DFT results

Within r²SCAN, the lutetium gold silicide LuAuSi (P-6m2, No. 187) (r2SCAN structure) is found to have a ⟨vF⟩ of 6.27 ×10⁵ m/s.